rhombohedral Sc₃InSe₃S₃ (space group R3) / DFT (r2SCAN) / E_form: -1.69 eV/atom